gaseous MoF5(SH) by PBE0-D3(BJ) → dipole moment 2.16 D, HOMO energy, E_HOMO -9.07 eV, calculated HOMO–LUMO gap 4.01 eV, ZPE correction to the electronic energy 58.3 kJ mol⁻¹, S°(298 K) 389 J/(mol K), harmonic frequency of the strongest IR band 722 1/cm